Computed values

With DFT-r2SCAN, we obtain for Ti₂ZrO₆ in #8 (absolute temperature 300 K) a cubic force at classical thermal amplitudes (% of harmonic) of 14, a percentage contribution of four-phonon processes to the scattering of heat-carrying phonons of 11 and a percentage of lattice thermal conductivity from wave-like tunnelling of 33.